First-principles data

formula & symmetry & case & theory & remark & result \\
\hline
In1 O3 Si1 & P-31m & under uniaxial strain of -3% in the [1-100] direction & DFT (LDA) & - & hole effective mass (harmonic mean over directions) 0.994 m0 \\
Co2 O5 Y2 & P42/m & - & DFT (r2SCAN) & - & maximum spin magnetic moment on a single atom 0.976 Bohr magnetons \\
Fe1 Ni1 Pt2 & P4/mmm & under uniaxial strain of -1% in the [100] direction & DFT (PBEsol) & doubtful & Fermi velocity averaged over the Fermi surface 3.071 10⁵ m/s \\
N4 Nb3 Ta1 & Cm & - & DFT (r2SCAN) & - & atomic volume 10.7 Å3/atom \\
Li3N & P6/mmm & +1% biaxial strain in the (0001) plane & DFT (r2SCAN) & - & calculated lowest direct bandgap 1.676 eV \\
Ga1 O5 Sr1 Ta1 & C2/c & under uniaxial strain of -1.5% in the [010] direction & DFT (r2SCAN) & - & hole effective mass (harmonic mean over directions) 2.651 m0; ΔE vs. the undeformed cell 2.108 meV/atom; tension-positive uniaxial stress -3.111 GPa \\
BaLaFeTaO6 & I-4 & -0.8% uniaxial strain along [100] & DFT (PBEsol) & - & atomic volume 12.9 Å3/atom \\
Cr1 Hf2 N4 Zr1 & Pmmm & - & LDA (VWN) & - & electronic DOS in a window of about ±0.2 eV centered on the Fermi energy 0.402 states/eV per atom; spin polarization P close to the Fermi level 8.25 %; maximum spin magnetic moment on a single atom 2.343 Bohr magnetons \\
Br6 Li2 Sn1 & P-31m & - & LDA+SOC & - & hole effective mass (harmonic mean over directions) 0.885 m0 \\
Ag2 Cu1 Ni5 Ru4 & Cm & Cm ordered phase, 44% dissimilar pairs & r2SCAN+rVV10 & - & electronic DOS in a window of about ±0.4 eV centered on the Fermi energy 0.784 states/eV per atom; spin polarization P close to the Fermi level -22.79 %; maximum spin magnetic moment on a single atom 1.732 Bohr magnetons \\
Mg1 S1 Se1 Sn1 & - & two-dimensional structure & DFT (PBEsol) & - & lattice constant a 4.029 Å; ⟨d_NN⟩ 2.538 Å; thickness between the outermost atoms 4.741 Å; smallest first-neighbour distance of selenium 2.746 Å; maximum first-shell bond length around selenium 2.746 Å \\
Ir1 Mg1 Sc2 & P4/mmm & +1% biaxial (110) strain at constant perpendicular cell length & MS2 & - & electronic DOS in a window of about ±0.2 eV centered on the Fermi energy 0.576 states/eV per atom; Fermi velocity averaged over the Fermi surface 4.094 10⁵ m/s \\
Co4 Nb1 Ti5 & P4/mmm & - & PET-OMat-S (machine-learned potential) & - & formation enthalpy -0.31 eV per atom \\
Al2 Ga2 S5 Se1 & C2 & +1.5% biaxial strain parallel to (001) & DFT (PBEsol) & - & calculated lowest direct bandgap 1.217 eV \\
Hf4 S4 Se6 W1 & P3m1 & - & hybrid DFT (HSE06) & - & calculated VBM–CBM gap 0.00 eV \\
Ga1 Ni1 W6 & Pm-3 & - & DFT (r2SCAN) & - & atomic volume 15.0 Å3/atom \\